In2Bi (P6/mmm): calculated and measured properties

Lattice constant a. Measurements give 5.5 Å (β). Calculations give 5.614 Å with PBE.

Lattice constant c. In the lab it is 3.29 Å (C32, disordered). Calculations give 3.282 Å with PBE.